compound  case  theory  remark  defect segregation energy with respect to bulk MoSi₂ (negative = bound) [eV]
diffusion of the interstitial O along the coincidence interface of tetragonal MoSi2(110) with Ti(0001)  matched at 4:9 surface cells, rotated by 0.1°, Ti strained by 2.8% and 2.5%  r²SCAN  this method missed its lab check; an idealized interface; the defect probably lies lower away from the interface  -5.87